DFT results

crystal	symmetry	system	method	density of states within about 0.4 eV of the Fermi level [states/eV per atom]
Mg$_6$Ga$_5$N	R-3c	silicon substituting for gallium (10-fold site), substituted fraction x = 1/10	r2SCAN+SOC	0.264
Sc$_2$HfPt$_9$	P4/mmm	-	r2SCAN meta-GGA	0.512
MgScAu4Al2	R-3m	neutral Au vacancy (next to 4 Al, 6 Au, 1 Mg and 3 Sc), 32-atom cell	LAK	0.351
Mo$_4$GaGeC$_2$	P-6m2	antimony substituting for germanium, substituted fraction x = 1/4	r2SCAN meta-GGA	0.558
IrIn5	I4/mcm	neutral In vacancy (9-fold site), 24-atom cell	GGA-PBEsol	0.387
CaIr2Al9	P6/mmm	Cu substituting for Ir, 25% Cu	r2SCAN-L	0.260
Hf$_2$ZrTaSe$_8$	Pm	-	vdW-DF-cx	0.309
Sr$_2$MgAg$_3$Bi$_4$	P-4m2	-	TASK	0.108
V$_7$Pt	Im-3m	nickel substituting for platinum, substituted fraction x = 1/4	MS-PBEl	1.216
LaAuSi	Cmcm	-	r2SCAN+D3(BJ)+SOC	0.478
La$_2$Ag$_3$Cu$_2$	C2/m	indium substituting for silver (11-fold site), substituted fraction x = 1/12	r2SCAN+SOC	0.576
BaAu$_8$Cu$_4$	C2/m	indium substituting for gold (14-fold site), substituted fraction x = 1/16	HSE06 hybrid DFT	0.242